According to PBEsol, TiWVC3 [P3m1] (+1% biaxial strain in the (10-10) plane, other dimensions held) has a lowest q = 0 optical phonon frequency ν_opt (minus sign if imaginary) of 108.2 1/cm. According to PET-MAD-S 1.6+D3(BJ) (machine-learned potential), trigonal ordered Ga0.875Al0.125S [No. 156] (+1% uniaxial strain along [11-20], other dimensions held) has a lowest q = 0 optical phonon frequency ν_opt (minus sign if imaginary) of 14.64 1/cm.